DFT results

[r²SCAN] BaSrCa2Ti4O12 (I4/mmm) (remark: doubtful: the cell and its end members may not have kept one structure): mixing enthalpy with respect to P4/mmm BaCaTi2O6 and P4/mmm SrCaTi2O6 = 2.542 meV atom⁻¹